Simulation summary

[r2SCAN+rVV10] Ti2Mo3Ge3 in Fmm2: net magnetic moment μ = 0.0 μB/atom